Calculations on SnTe2 [P63mc] with HSEsol (remark: doubtful) yield a near-Fermi-level density of states (DOS, window half-width ≈ 0.2 eV) of 0.230 states/eV per atom. With r²SCAN-L, we obtain for CrMoAs2 [Pmc21, No. 26] (under an applied pressure of 12 GPa) a near-Fermi-level density of states (DOS, window half-width ≈ 0.2 eV) of 0.728 states/eV per atom.